Computed values

| crystal | space group | case | method | remark | result |
|---|---|---|---|---|---|
| halite-type AlN with indium replacing 25% of the host cations | - | fully relaxed Al36In12N48 supercell, one special quasi-random structure | GGA-PBEsol | the same calculation in r2SCAN+rVV10 missed its lab check | energy referenced to the wurtzite polymorph 354.0 meV per formula unit |
| HCOOH adsorbed on Rh(111) precovered with 4.0 C per nm² | - | 1.01 nm² cell | rev-vdW-DF2 | - | minimum adsorbate–surface O–Rh distance 2.15 Å; longest intra-adsorbate O-C bond length 1.31 Å; d_C–H of the adsorbed species 1.10 Å; d_O–H of the adsorbed species 1.01 Å |
| InN | P6_3mc | glide on (10-10) with slip vector 1/3[-12-10], slip between atomic layers 2.01 Å apart, 3% compression along the plane normal, energies as enthalpies at fixed normal stress | LDA on r2SCAN geometries | not checked against measurements | unstable stacking fault energy γ_usf with relaxation only normal to the slip plane 1548 mJ/m² |
| gas-phase ion-pair formation e⁻ + Pd(allyl)F → Pd(allyl)⁺ + F⁻ + e⁻ | - | - | r2SCAN-D4//ωB97X-D3(BJ) | not checked against measurements | thermochemical threshold Eth(0 K) 7.75 eV |